Simulation summary

monoclinic Ga2O3, H-vacancy pair (H_i–V_O), on the O site with 4 Ga neighbours at a mean 2.01 Å, net spin 0 μB at charge +3 and 1 μB at charge +2, in a metastable form at charge +2 / DD-r2SCAN (remark: one charge is never the lowest (negative U); the pair isn't bound at some charges; the host also self-traps holes; such values missed their lab check) / emission linewidth at 0 K for hole capture by the +2 charge state 0.47 eV
α-quartz SiO2, As dopant on an O site (AsO), net spin 1 μB at charge 0 and 0 μB at charge -1 / r²SCAN (remark: a lower state was found; such values missed their lab check) / PL FWHM (0 K, electron capture, initial charge 0) 0.60 eV / emission linewidth at 0 K for hole capture by the -1 charge state 0.60 eV
alpha-Al2O3, P dopant on an O site (PO), net spin 0 μB at charge +3 and 1 μB at charge +2, in a metastable form at charge +3 / HSE (remark: it has rearranged away from the named sites; one charge is never the lowest (negative U); such values missed their lab check) / PL FWHM (0 K, electron capture, initial charge +3) 0.76 eV
InGaZnO4 (P2/m), N interstitial (N_i), with its cations ordered, net spin 2 μB at charge +1 and 1 μB at charge 0, in a metastable form at charge +1 / DD-r2SCAN (remark: one charge is never the lowest (negative U); such values missed their lab check) / emission linewidth at 0 K for hole capture by the 0 charge state 0.51 eV